rhombohedral InAlO₃ (R3c), biaxial ε∥ = -0.5%, (112̄0) plane | MACE-MPA-0+D3(BJ) (machine-learned potential) | energy relative to the unstrained structure 0.487 meV per atom | mean biaxial stress (tension positive) -1.530 GPa
tetragonal CoNiSi₄ (P4/mmm), biaxial ε∥ = -2%, (001) plane | GFN1-xTB (tight binding) | energy relative to the unstrained structure 2.566 meV per atom | mean biaxial stress (tension positive) -1.711 GPa
monoclinic Ge₂SiN₄ (Cc), biaxial ε∥ = +2.4%, (001) plane | PET-OMAD-S+D3(BJ) (machine-learned potential) | energy relative to the unstrained structure 16.09 meV per atom | mean biaxial stress (tension positive) 9.889 GPa
FeSi-type cobalt monosilicide, biaxial ε∥ = -1.5%, (001) plane | GFN1-xTB (tight binding) | energy relative to the unstrained structure 5.721 meV per atom | mean biaxial stress (tension positive) -5.532 GPa
monoclinic Pb₂Sn₄SSe₅ (Cm), -1.5% strain applied along the [001] axis | SCAN | energy relative to the unstrained structure 0.633 meV per atom | uniaxial stress (tension positive) -0.443 GPa
cubic barium titanium oxide (Pm3̄m), [001], [110] shear strain component = +3.6% | PET-OMat-S (machine-learned potential) | energy relative to the unstrained structure 6.351 meV per atom | shear stress τ 4.301 GPa
monoclinic silicon dioxide (C2), biaxial ε∥ = +1.5%, (001) plane | BKS (force field) | energy relative to the unstrained structure 3.324 meV per atom | mean biaxial stress (tension positive) 2.021 GPa
indium(III) phosphide, biaxial ε∥ = +3%, (001) plane | Vashishta (force field) | energy relative to the unstrained structure 12.32 meV per atom | mean biaxial stress (tension positive) 2.315 GPa
CrTiZrN3 (Imm2), -2% biaxial strain in the (001) plane | SevenNet-0 (machine-learned potential) | energy relative to the unstrained structure 8.968 meV per atom | mean biaxial stress (tension positive) -6.668 GPa
monoclinic WMoGeSi₃ (Cm), +1.5% strain applied along the [100] axis | PET-OMat-S (machine-learned potential) | energy relative to the unstrained structure 3.534 meV per atom | uniaxial stress (tension positive) 5.307 GPa
HfW2S3Se3, sheet, +0.5% biaxial strain in its plane | DFT-PBEsol | energy relative to the unstrained structure 0.695 meV per atom | average in-plane stress (tensile positive) 0.695 N/m
orthorhombic zinc germanium nitride (Pna2₁), biaxial ε∥ = +1.5%, (001) plane | MACE-MPA-0 (machine-learned potential) | energy relative to the unstrained structure 6.279 meV per atom | mean biaxial stress (tension positive) 5.502 GPa
monoclinic Y₂GeSiO₇ (Cm), -1.5% strain applied along the [001] axis | DFT-PBE | energy relative to the unstrained structure 1.137 meV per atom | uniaxial stress (tension positive) -1.598 GPa
cubic NaMnH₃ (Pm3̄m), biaxial ε∥ = +0.75%, (111) plane | SevenNet-0 (machine-learned potential) (remark: not the ground state) | energy relative to the unstrained structure 0.293 meV per atom | mean biaxial stress (tension positive) 0.685 GPa
cubic sodium selenoantimonate (I4̄3m), biaxial ε∥ = +1.2%, (001) plane | SevenNet-0 (machine-learned potential) | energy relative to the unstrained structure 0.762 meV per atom | mean biaxial stress (tension positive) 0.379 GPa
AlSb (F-43m), +1% biaxial strain in the (111) plane | PET-MAD-S 1.6+D3(BJ) (machine-learned potential) | energy relative to the unstrained structure 2.250 meV per atom | mean biaxial stress (tension positive) 1.154 GPa
tetragonal CaMgF₄ (P4/mmm), biaxial ε∥ = -2%, (100) plane | DFT-PBE | energy relative to the unstrained structure 5.351 meV per atom | mean biaxial stress (tension positive) -3.243 GPa
thortveitite-type indium disilicate, biaxial ε∥ = +1%, (001) plane | DFT-PBE | energy relative to the unstrained structure 1.426 meV per atom | mean biaxial stress (tension positive) 1.815 GPa
orthorhombic titanium orthosilicate (Cmmm), biaxial ε∥ = -0.5%, (001) plane | rigid-ion Morse (force field) | energy relative to the unstrained structure 0.663 meV per atom | mean biaxial stress (tension positive) -2.300 GPa
Ni3TeO6 (R3), -2% biaxial strain in the (0001) plane | MACE-MPA-0 (machine-learned potential) | energy relative to the unstrained structure 9.522 meV per atom | mean biaxial stress (tension positive) -7.262 GPa
Ba2ZrSnO6 (P4/mmm), +3.6% biaxial strain in the (110) plane, other dimensions held | LAK | energy relative to the unstrained structure 38.79 meV per atom | mean biaxial stress (tension positive) 11.12 GPa
tetragonal Nb₂CN (P4/nmm), -1.6% strain applied along the [001] axis | DFT-PBE (remark: doubtful) | energy relative to the unstrained structure 5.862 meV per atom
monoclinic ordered Hf₀.₅Ti₀.₅O₂ (P2₁), +1.6% biaxial strain parallel to (001), zero out-of-plane strain | PET-OMat-S (machine-learned potential) | energy relative to the unstrained structure 7.788 meV per atom | mean biaxial stress (tension positive) 6.844 GPa
tetragonal RuFe₂Pt (P4/mmm), uniaxial ε_[110] = +1.6%, ε⊥ = 0 | PET-OMat-S (machine-learned potential) | energy relative to the unstrained structure 3.023 meV per atom | uniaxial stress (tension positive) 4.491 GPa
rhombohedral GaAlPSb (R3m), biaxial ε∥ = +1%, (0001) plane | DFT-PBE | energy relative to the unstrained structure 2.020 meV per atom | mean biaxial stress (tension positive) 1.334 GPa
MoTe2, sheet, +3% biaxial strain in its plane | MACE-MPA-0 (machine-learned potential) | energy relative to the unstrained structure 17.09 meV per atom | average in-plane stress (tensile positive) 2.297 N/m
Ti4CN3 (R-3m), +3% biaxial strain in the (0001) plane, other dimensions held | CHGNet 0.3.0 (machine-learned potential) | energy relative to the unstrained structure 29.98 meV per atom | mean biaxial stress (tension positive) 14.69 GPa
BaSrZr2O6 (Pmm2), -1.5% uniaxial strain along [001] | DFT-PBEsol | energy relative to the unstrained structure 2.449 meV per atom | uniaxial stress (tension positive) -3.818 GPa
rhombohedral MoSi₇C₈ (R3m), +0.5% strain applied along the [0001] axis | MACE-MPA-0 (machine-learned potential) | energy relative to the unstrained structure 0.355 meV per atom | uniaxial stress (tension positive) 2.106 GPa
trigonal Al₂ScN₃ (P3m1), +3% strain applied along the [11̄00] axis | PET-MAD-S 1.6 (machine-learned potential) | energy relative to the unstrained structure 7.345 meV per atom | uniaxial stress (tension positive) 6.753 GPa
monoclinic K₂BaSnO₄ (C2/m), biaxial ε∥ = +3.6%, (100) plane | DFT-PBEsol | energy relative to the unstrained structure 19.17 meV per atom | mean biaxial stress (tension positive) 4.846 GPa
In3GaSe3S (P3m1), +2.25% biaxial strain in the (0001) plane, other dimensions held | PBE+D3(BJ) | energy relative to the unstrained structure 7.428 meV per atom | mean biaxial stress (tension positive) 1.885 GPa